Computed values

[r²SCAN + spin-orbit coupling] ZnGaAlTe3Se in P1: undoped Seebeck coefficient (900 K) = -128 μV/K